Calculated properties

The (110) surface of CoAgAl2 (space group P4/mmm) (6.0 Å film) was studied in PBEsol, where its magnetic moment equals 0.1 Bohr magnetons per atom.
NdOI (space group P4/nmm, no. 129) was studied in PBE+D3, where its magnetic moment equals 1.0 Bohr magnetons per atom.
The (001) face of Co$_{2}$Cu$_{2}$Al (space group I4/mmm, no. 139) (thickness t = 14.6 Å) was studied in PBEsol, where its magnetic moment equals 0.3 Bohr magnetons per atom.
Within PBEsol, the (001) face of Fe$_{2}$CoPt (space group Cmcm, no. 63) (thickness t = 8.1 Å) is found to have a magnetic moment of 2.0 Bohr magnetons per atom.